Computed values

one additional H atom incorporated in an amorphous Ru80P20 matrix, multi-cell average, minimum-energy site; r2SCAN meta-GGA (remark: a learned potential made the glass); d_NN of H: 1.81 Å; N_c of H: 4